Calculated properties

formula	space group	system	theory	remark	result
CaNi2Ge2	I4/mmm	averaged over orientations, single crystal with fully diffuse surfaces	r²SCAN + a Boltzmann size-effect model	not checked against measurements; its bulk resistivity comes from a calculation that missed its lab check	ρ_film (5 nm, 295 K) 28.3 micro-ohm cm; ρ_film (10 nm, 295 K) 23.2 micro-ohm cm; ρ_film (20 nm, 295 K) 20.7 micro-ohm cm; ρ_film (50 nm, 295 K) 19.3 micro-ohm cm
amorphous In-Ga-Zn-O (In:Ga:Zn = 2:2:1)	-	In atom (bonded to 5 O; 3.41 Å from the defect) at interstitial H (charge -1; as H on metal; nearest metals In at 1.8 Å, Ga at 1.9 Å, Zn at 3.3 Å, In at 3.4 Å and In at 3.4 Å)	r²SCAN	such values missed their lab check, which had only other elements; a learned potential made the glass; usually not the lowest form at this charge; includes a lasting rearrangement of the glass	¹¹⁵In nuclear quadrupole coupling constant (C_Q) -228 MHz; η (EFG) 0.44
surface reaction Mo(CO)6(ads) + O(ads) → Mo(CO)5(ads) + CO2(ads) on Mo(111)	-	-	harmonic transition-state theory on RPBE//rev-vdW-DF2	a lower minimum lies just before the saddle	lg(k_f/s⁻¹) at 200 °C, site-normalised, unit coverages 0.4; lg(k_f/s⁻¹) at 300 °C, site-normalised, unit coverages 2.7; lg(k_f/s⁻¹) at 400 °C, site-normalised, unit coverages 4.4
the aqueous cleavage of the Si-O bond of Si(OH)3-OAl(OH)3⁻ (a cluster model of a silicate of Al) by HF2⁻	-	3 further explicit waters, etchant at 1 mol/L, associative path	ωB97M-V/C-PCM//B3LYP-D4	this method missed its lab check; the change with temperature is unreliable; continuum solvation is poor at so high a charge; the metal has fewer neighbors than in many solids, so may react far more easily than its film; the metal may hold too few waters; forms with a further bridge, which can be much lower, were left out	per-bond log10 TST rate (rate in s⁻¹) for 1 M etchant at T = 80 °C 2.2
bare C54-phase TiSi2(001)	-	C atom (bonded to 2 H, C and Zn, and to Ti of the surface; one of 2 alike) of intact adsorbed ZnEt2, adsorbed at an areal density of 0.64/nm²	RPBE ΔSCF on r²SCAN+rVV10 geometries	not checked against measurements; the thin slab distorts; the surface is metastable, as it has a lower form	core-level C 1s binding-energy shift (relative to C bonded to 2 H, C and Zn in gaseous ZnEt2, after adding the adsorbate-free surface's work function) -1.69 eV
CO2 on O-precovered Rh(111) (9.9 O/nm²)	-	cell cross-section 1.01 nm^2	RPBE//rev-vdW-DF2	the same calculation in rev-vdW-DF2 missed its lab check on clean surfaces; the search may have missed a lower arrangement of the layer	chemisorption or physisorption energy (negative if bound) 0.11 eV; E_ads − E_ads(clean surface), positive if weaker 0.01 eV
bond cleavage in isolated InH2(NH2)⁻ giving InH2 + NH2⁻	-	-	ωB97M-V//ωB97X-D3(BJ)	not checked against measurements	energy of dissociation at 0 K 2.92 eV
SiH4 on Si(111) terminated by one Cl atom per surface Si atom	-	adsorbed without dissociation, 0.87/nm²	RPBE-D3//r²SCAN+rVV10	not checked against measurements	E_slab+ads − E_slab − E_ads,free -0.14 eV
amorphous In-Ga-Zn-O (In:Ga:Zn = 1:1:2)	-	O atom (bonded to 1 In and 3 Zn at 1.92 to 2.29 Å) (the higher in coupling of 2 such), undefected host, quenched structure no. 6	LAK on r²SCAN geometries	such values missed their lab check; a learned potential made the glass	nuclear quadrupole coupling constant C_Q of ¹⁷O 3.21 MHz
gaseous RhCp(NMe3)⁻	-	doublet, anion of: (cyclopentadienyl)(trimethylamine)rhodium	ωB97X-D3(BJ)	a ground state's spin is unsure; the ion is at best metastable	ZPE 5.552 eV
reduced-density amorphous InGaZnO4 (ρ = 5.24 g cm⁻³)	-	Ga atom (bonded to 4 O at 1.86 to 1.93 Å), undefected host, quenched structure no. 5	r²SCAN with semicore states	such values missed their lab check; a learned potential made the glass	⁷¹Ga quadrupole coupling C_Q (eQV_zz/h) 24.4 MHz
[Fe(H2O)6]^3+ + C2H3N3 <=> [Fe(C2H3N3)(H2O)5]^3+ + H2O (aqueous)	-	ligand, in any protonation state: 1,2,4-triazole	LC-ωPBE-D3(BJ)/SMD//B3LYP-D4 with no outer waters	the same calculation in ωB97M-V/SMD missed its lab check; the method's mean absolute error on like measurements is 8.8 log units	lg K for complex formation at 25 °C 2.9
α-aluminium oxide	-	nearest-neighbor Ca_Al–H_i pair, charge +1, C1 symmetry, local vibrational mode: the highest of 3, mainly a stretch of O-H	PBEsol at r²SCAN's lattice	rough, as the stretch pulls hard on its neighbours	harmonic frequency ω 2823 cm-1
reaction O2* → 2 O* on Ru(0001) precovered with 1.3 dmbd per nm²	-	1.59 nm² cell, dmbd: 2,3-dimethylbutadiene	r²SCAN+rVV10//rev-vdW-DF2	not checked against measurements; an adsorbed state may be short-lived	reaction energy with each species adsorbed separately -4.25 eV
single Sr atom on free-standing ML 1H-WS2 with one empty S column	-	adsorption configuration, supercell of 79 atoms excluding the adatom	r²SCAN+rVV10	-	top filled electronic level, measured from the vacuum level on the side where the atom sits -4.21 eV; E_LUMO − E_vac (atom side) -3.37 eV
amorphous Ga-Zn mixed oxide with a molar Ga-to-Zn ratio of 1:1	-	Ga atom (bonded to 5 O; 3.71 Å from the defect) at interstitial H (charge -1; as a hydroxyl; nearest metals Ga at 2.4 Å, Ga at 2.5 Å, Zn at 2.5 Å, Ga at 2.7 Å and Ga at 2.9 Å)	HSE06 on r²SCAN geometries	such values missed their lab check; a learned potential made the glass; metals trap two of the electrons, and in HSE06 such forms are almost never as stable as charge +1; includes a lasting rearrangement of the glass	⁷¹Ga quadrupole coupling C_Q (eQV_zz/h) 15.8 MHz